Calculated properties

compound	symmetry	case	functional	remark	result
Al3PO7	R3m	-	PBEsol	-	mean electron effective mass 0.42 m_e
Sr2SiS4	P2_1/m	-	vdW-DF2	-	volume 26.4 Å³/atom
Cd3Zn4O7	R3m	-	r2SCAN	doubtful: the gap is so narrow that the bands may be inverted	mean electron effective mass 0.09 m_e
CoMn3B2	Fmm2	-	PBEsol	-	net magnetic moment 0.40 μB/atom
Zn2SnGePAs3	P1	-	HSE06	-	density 5.120 g/cm³; mean distance to the nearest neighbour 2.420 Å; lattice constant a 5.727 Å; lattice constant b 5.744 Å; lattice constant c 6.981 Å; mean distance from Ge to its 4 nearest neighbours 2.423 Å
BiP3S2Te4	R3m	-	r²SCAN+D3(BJ)	-	volume 24.7 Å³/atom
TiMoCu2Ge4	P4mm	-	PET-OMat-S (machine-learned potential)	-	shear modulus (Hill average) 51.35 GPa; Young's modulus (Hill average) 135.3 GPa; elastic constant C11 164.4 GPa; elastic constant C12 120.2 GPa; elastic constant C13 93.30 GPa; elastic constant C33 170.1 GPa
SrLi2O2	I4_1/amd	-	LDA+U	-	hole mass (harmonic mean over directions) 1.580 m_e; shear modulus (Hill average) 43.01 GPa; Young's modulus (Hill average) 109.3 GPa; elastic constant C11 133.3 GPa; elastic constant C12 25.12 GPa
Cu2ZnCl4	P-42m	-	DD-r²SCANH+SOC	-	calculated band gap 4.29 eV
LaGa2Sb	P4/mmm	-	MACE-MPA-0 (machine-learned potential)	-	shear modulus (Hill average) 23.68 GPa; Young's modulus (Hill average) 62.13 GPa; elastic constant C11 85.68 GPa; elastic constant C12 48.73 GPa; elastic constant C13 41.43 GPa; elastic constant C33 67.29 GPa
hcp elemental cadmium	-	-0.75% axial strain in the [11-20] direction	HSE06	-	density of states within about 0.2 eV of the Fermi level 0.242 states/eV per atom
Na2AgBi	Cmcm	-	HSE06	-	mean electron effective mass 0.16 m_e
ZrTiTa2Nb4Ge4	I4mm	-	AM05	-	density of states within about 0.4 eV of the Fermi level 0.490 states/eV per atom
B2PAs	I-42d	-	vdW-DF2	-	calculated band gap 1.53 eV
Na2TiCrTe4	P2/m	-	MACE-MPA-0 (machine-learned potential)	-	lowest optical phonon at the zone centre (negative if imaginary) 39.25 cm⁻¹
CsOsF6	R-3	-	HSE06	-	net magnetic moment 0.38 μB/atom